Simulation summary

crystal, space group, system, method, remark, result
ZnInGaO4 (IGZO), R3m, "titanium on the indium site, ordered host, 1×10²⁰ defects per cm³ in charge state +1, excluding free-carrier scattering", HSE06 (partly with r2SCAN force constants) + T-matrix and Boltzmann transport, "the same calculation in r2SCAN missed its lab check on dopants that give free carriers; the defect's scattering is probably a little low; the real, disordered material conducts heat much less well", mean phonon-defect scattering rate from the force-constant change alone (1.5 THz) 0.62 ns⁻¹
4H-carborundum, -, "aluminum on the carbon site, 4H, h-site C, charge +3, 2 unpaired electrons, Al off-site, interstitial-plus-vacancy-like, no free-carrier scattering, 1×10²⁰ cm⁻³", PBEsol (partly with r2SCAN force constants) + T-matrix and Boltzmann transport, "the same calculation in r2SCAN missed its lab check on dopants that give free carriers; the defect's scattering is probably a little low; leaves out scattering by the defect's spin or reorientation; from a small supercell, whose images affect the defect strongly", mean phonon-defect scattering rate from the force-constant change alone (2 THz) 2.2 ns⁻¹; mean phonon-defect scattering rate from the force-constant change alone (3 THz) 22 ns⁻¹; mean phonon-defect scattering rate from the force-constant change alone (4 THz) 240 ns⁻¹; mean phonon-defect scattering rate from the force-constant change alone (6 THz) 260 ns⁻¹; mean phonon-defect scattering rate from the force-constant change alone (8 THz) 200 ns⁻¹; mean phonon-defect scattering rate from the force-constant change alone (12 THz) 190 ns⁻¹
ZnTe, F-43m, "C on Te's site, charge -2, no free-carrier scattering, 1e20 defects/cm³", r2SCAN + T-matrix and Boltzmann transport, this method missed its lab check on dopants that give free carriers; the defect's scattering is probably a little low, mean phonon-defect scattering rate from the force-constant change alone (0.5 THz) 0.096 ns⁻¹; mean phonon-defect scattering rate from the force-constant change alone (1 THz) 2.3 ns⁻¹; mean phonon-defect scattering rate from the force-constant change alone (1.5 THz) 35 ns⁻¹; mean phonon-defect scattering rate from the force-constant change alone (2 THz) 93 ns⁻¹